DFT results

O/Al(111) at a coverage of 4.8 atoms/nm², recoil ejection of Al from the surface, single MD trajectory, 6.754 eV outward normal recoil of Al (8 Al-Al, 2 Al-O surface bonds, depth 0.70 Å below the top atom), cell area 0.83 nm², 0 K by r2SCAN molecular dynamics -> aluminum height increase Δh at 7.85 fs 0.54 Å, aluminum height increase Δh at 15.95 fs 1.07 Å, aluminum height increase Δh at 22.92 fs 1.52 Å, aluminum height increase Δh at 31.96 fs 2.05 Å, aluminum height increase Δh at 42.26 fs 2.59 Å, aluminum height increase Δh at 52.21 fs 3.03 Å